{"formula": "zincblende beryllium sulfide", "case": "-2% biaxial strain in the (110) plane", "xc": "mBEEF", "strain energy [meV per atom]": 8.814, "average in-plane normal stress (+ tensile, − compressive) [GPa]": -4.885}
{"formula": "beta-silicon nitride", "sg": "P6_3/m", "case": "+1.5% biaxial strain in the (0001) plane", "xc": "DFT (r2SCAN)", "strain energy [meV per atom]": 8.484, "average in-plane normal stress (+ tensile, − compressive) [GPa]": 8.562}
{"formula": "orthorhombic barium disilicide", "case": "+0.5% uniaxial strain along [001]", "xc": "PET-OMat-S (machine-learned potential)", "strain energy [meV per atom]": 0.096, "longitudinal stress in uniaxial tension (+) or compression (−) [GPa]": 0.210}
{"formula": "C6HfSi5", "sg": "R3", "case": "+3% biaxial strain in the (0001) plane", "xc": "DFT (r2SCAN)", "strain energy [meV per atom]": 30.58, "average in-plane normal stress (+ tensile, − compressive) [GPa]": 14.02}
{"formula": "ordered CaSe0.8Te0.2", "sg": "I4/m", "case": "-3% biaxial strain in the (001) plane", "xc": "DFT-PBEsol", "strain energy [meV per atom]": 20.82, "average in-plane normal stress (+ tensile, − compressive) [GPa]": -4.547}
{"formula": "In2GaN2As", "sg": "P3m1", "case": "+1.5% shear strain between [1-100] and [11-20]", "xc": "MACE-MPA-0 (machine-learned potential)", "strain energy [meV per atom]": 0.541, "shearing stress (τ) [GPa]": 0.631}
{"formula": "Ti8Mo2NiPt", "sg": "I4/mmm", "case": "-1.5% biaxial strain in the (100) plane", "xc": "EAM (force field)", "strain energy [meV per atom]": 5.820, "average in-plane normal stress (+ tensile, − compressive) [GPa]": -3.905}
{"formula": "NiSiO3 (nickel metasilicate)", "sg": "R-3", "case": "-0.75% uniaxial strain along [0001]", "xc": "MACE-MPA-0 (machine-learned potential)", "strain energy [meV per atom]": 0.505, "longitudinal stress in uniaxial tension (+) or compression (−) [GPa]": -2.363}
{"formula": "tetradymite-type Bi2Se2Te", "case": "+1.2% shear strain between [1-100] and [11-20]", "xc": "r2SCAN+D3(BJ)", "strain energy [meV per atom]": 0.381, "shearing stress (τ) [GPa]": 0.330}
{"formula": "hexagonal chromium disilicide", "case": "-1.5% biaxial strain in the (0001) plane", "xc": "PET-OMat-S (machine-learned potential)", "strain energy [meV per atom]": 6.727, "average in-plane normal stress (+ tensile, − compressive) [GPa]": -6.284}
{"formula": "potassium sodium thallium iodide (KNaTl2I4)", "sg": "P2/m", "case": "-3% uniaxial strain along [100]", "xc": "DFT-PBEsol", "strain energy [meV per atom]": 1.261, "longitudinal stress in uniaxial tension (+) or compression (−) [GPa]": -0.329}
{"formula": "indium cobalt nickel antimonide (In2CoNiSb2)", "sg": "R3m", "case": "+1% biaxial strain in the (10-10) plane, other dimensions held", "xc": "PET-OMat-S (machine-learned potential)", "strain energy [meV per atom]": 2.371, "average in-plane normal stress (+ tensile, − compressive) [GPa]": 1.823}